DFT results

| crystal | symmetry | method | remark | bulk elastic modulus [GPa] |
|---|---|---|---|---|
| tetragonal NaInGa2S4 | I4/m | HISS | - | 34 |
| orthorhombic BaAl2Se2Te2 | Cccm | PET-OMAD-S (machine-learned potential) | - | 24 |
| orthorhombic La2Al2O2Se3S | Pmc2_1 | PBEsol | - | 81 |
| tetragonal Zr4Ta3TiGe4 | I-42m | HSE06 | - | 157 |
| tetragonal Sc2RuNi | P4/mmm | SevenNet-0 (machine-learned potential) | - | 122 |
| orthorhombic AlB3P2As2 | Cmm2 | PBEsol | - | 124 |
| hexagonal Pt5Cu | P-62m | PBEsol | - | 262 |
| orthorhombic Ta2WMoAs4 | Amm2 | PBEsol | - | 198 |
| orthorhombic Zr2P2TeSe | Imm2 | PET-OMat-S (machine-learned potential) | - | 89 |
| monoclinic ZnInGaSnN4 | Pm | PBEsol | - | 148 |
| tetragonal Nb2PtNi | P4/mmm | HSE06 | - | 229 |
| Y2Pt3PdSi2 | P3m1 | PBEsol | - | 148 |
| hexagonal V4GaSiC2 | P-6m2 | PBEsol | - | 205 |
| Nb3WS8 | R-3m | BEEF-vdW | - | 30 |
| tetragonal Ti4PtPd | P4/mmm | PET-OMat-S (machine-learned potential) | - | 141 |
| trigonal Hf2Zr2As | P-3m1 | PBEsol | - | 106 |
| InGaAl2Sb4 | P-4m2 | PBEsol | - | 50 |
| tetragonal Ta5Pd2 | I4/mmm | HSE06 | - | 209 |
| tetragonal RuCuGa2 | P4/mmm | PET-MAD-S 1.6 (machine-learned potential) | - | 154 |
| NiAs-type ScTe | P63/mmc | PBEsol | - | 70 |
| Pd3CuZn2 | P4/mmm | MACE-MPA-0 (machine-learned potential) | doubtful: the cell is unstable against strain in DFT | 137 |
| tetragonal Ta4CoSi | I422 | HSE06 | - | 237 |
| trigonal CaMg2PAs | P3m1 | PET-OMAD-S (machine-learned potential) | - | 53 |
| hexagonal ZrNiAuAl | P-6m2 | PBEsol | - | 159 |